First-principles data

1. VMo2 [I4/mmm]: PET-OMat-S (machine-learned potential) E_f -0.1 eV per atom
2. LaTa2Ru3 [P4/mmm]: PBEsol E_f -0.3 eV per atom